When lithium tetraiodoaluminate (LiAlI4) (I-4) is calculated with DFT-HSE06, the calculated band gap is 4.8 eV.

We ran DFT-HSE06 on CGeSi6 (P3m1) and found that its calculated band gap is 0.0 eV.

We ran DFT-PBEsol on As2Ge2NbZr (P4mm) and found that its calculated band gap is 0.0 eV.

We ran DFT-HSE06 on Sr2Ge (Fm-3m) and found that its calculated band gap is 0.8 eV.

We ran DFT-HSE06 on TiPd (P4/mmm) and found that its calculated band gap is 0.0 eV.

When seleninyl fluoride (SeOF2) (P1) (at 3 gigapascals) is calculated with HSE06+D3(BJ), the calculated band gap is 5.6 eV.

We ran DFT-PBEsol on MoNbSi4 (C2/m) (at 4.5 gigapascals) and found that its calculated band gap is 0.0 eV.

When Cd2HgSe3 (Cc) is calculated with GW (G0W0 from r2SCAN), the calculated band gap is 0.7 eV.

We ran WC on C3Sc2Ti4 (C2/m) (cell parameters taken from Zr4Sc2C3) and found that its calculated band gap is 0.0 eV.

When AlCu (P6/mmm) is calculated with r2SCAN+SOC, the calculated band gap is 0.0 eV. Experiment gives AlCu (body-centered orthorhombic) a band gap of 0 eV (metallic, no gap).

When AgLuOSe (P4/nmm) is calculated with DFT-HSE06, the calculated band gap is 1.8 eV.

When O12WY6 (R-3) ((11-20) plane strained biaxially by -3%) is calculated with DFT-r2SCAN, the calculated band gap is 3.4 eV.

When GaHf2Rh (P4/mmm) is calculated with DFT-HSE06, the calculated band gap is 0.0 eV.

When phenacite-type germanium nitride ((10-10) plane strained biaxially by -1%) is calculated with evGW0@r2SCAN, the calculated band gap is 4.4 eV.

We ran r2SCAN+rVV10 on β-arsenic tritelluride ((0001) plane strained biaxially by -0.8%) and found that its calculated band gap is 0.3 eV. Measurements on unstrained As2Te3 (monoclinic, C2/m) find a band gap of 1.0 eV (0 K).

When Br5InRb2 (P4/mmm) is calculated with WC, the calculated band gap is 1.8 eV.

When CsNbO4Rb2 (I-42m) is calculated with RS-DDH, the calculated band gap is 6.7 eV.

We ran DFT-HSE06 on AgAuZn2Zr2 (P-6m2) (at 5 gigapascals) and found that its calculated band gap is 0.0 eV.

When Cd3S2SeTeZn (Cm) is calculated with DFT-PBEsol (remark: doubtful: the gap is so narrow that the bands may be crossed or inverted), the calculated band gap is 0.1 eV.

We ran DFT-HSE06 on Ba3In4O9 (R32) and found that its calculated band gap is 3.1 eV.

When NbPt (Pmma) (+0.8% [001] uniaxial strain) is calculated with DFT-HSE06, the calculated band gap is 0.0 eV. Experiment gives unstrained NbPt (phase not stated) a band gap of 0 eV (a metal, no gap).

When calcium peroxide (CaO2) (Pna21) ((001) plane strained biaxially by -3%) is calculated with DFT-PBEsol, the calculated band gap is 3.6 eV.

We ran DFT-HSE06 on PbZrO3 (R-3) (on the lattice of CaZrO3) and found that its calculated band gap is 3.8 eV.

When Zr3Ga (Pm-3n) is calculated with DFT-HSE06, the calculated band gap is 0.0 eV.

We ran DFT-HSE06 on VN (I4/mmm) (on the lattice of FeN) and found that its calculated band gap is 0.0 eV. When unstrained VN (NaCl type, Fm-3m) is measured, the band gap is 0 eV (a metal, no gap).

When YTaAs (I4/mmm) (+0.75% biaxial strain in the (001) plane) is calculated with DFT-r2SCAN, the calculated band gap is 0.0 eV.

We ran WC on HgZn3SeTe3 (Pmm2) (+3.38% shear strain between [100] and [010]) and found that its calculated band gap is 0.2 eV.

We ran DFT-r2SCAN on KS2Sc (P-3m1) and found that its calculated band gap is 2.2 eV.

We ran DFT-PBEsol on VMn2Al (I4/mmm) (remark: doubtful) and found that its calculated band gap is 0.0 eV.

When BaMg2Cu2 (I4/mmm) (+1.5% uniaxial strain along [001]) is calculated with DFT-HSE06, the calculated band gap is 0.0 eV.

We ran DFT-PBEsol on CuNiRu (P4mm) and found that its calculated band gap is 0.0 eV.

When Mo3Cr5 (P4/mmm) is calculated with AM05, the calculated band gap is 0.0 eV.